When BiSbSe2Te [P21/m] (at 3 GPa) is calculated with rVV10, the cell volume per atom is 29.1 Å³/atom.
When InGaNBi [Pmn21] is calculated with HISS, the cell volume per atom is 21.6 Å³/atom.
We ran r2SCAN on ZrTi2AgN [P4/mmm, no. 123] and found that its cell volume per atom is 15.4 Å³/atom.
When In5Ga2N5As2 [R3m, no. 160] (P = 3 GPa) is calculated with r2SCAN, the cell volume per atom is 16.9 Å³/atom.
We ran PBEsol on Sc2PdAl6 [P-3m1, no. 164] and found that its cell volume per atom is 17.4 Å³/atom.
We ran PBEsol on Mg2Mn2Ti [I4/mmm, no. 139] (remark: doubtful) and found that its cell volume per atom is 15.7 Å³/atom.
When CaIr2Al3 [P4/mmm, no. 123] is calculated with PBEsol, the cell volume per atom is 16.2 Å³/atom.
We ran BEEF-vdW on SrAgO2 [P4/mmm] (+0.8% uniaxial strain along [001]) and found that its cell volume per atom is 15.8 Å³/atom.
We ran MACE-MPA-0 (machine-learned potential) on Ti2GaO [R3m] and found that its cell volume per atom is 12.8 Å³/atom.
When HfV2PtS8 [C2/m] is calculated with PBEsol, the cell volume per atom is 18.7 Å³/atom.
When ordered Ba0.25Sr0.25Ca0.5S2 [P2, no. 3] is calculated with optB88-vdW, the cell volume per atom is 25.4 Å³/atom.
When Ti2Se3 [R-3c, no. 167] (+0.5% isotropic strain within the (0001) plane) is calculated with OFR2, the cell volume per atom is 20.2 Å³/atom.